Simulation summary

Task: estimate the HSE06 result for AuTlI2Br2 (C2/c) (remark: doubtful: it includes the strain energy of another functional's geometry).
Answer: alloy formation enthalpy from the C2/m parent compounds AuTlBr4 and AuTlI4 -1.444 meV/atom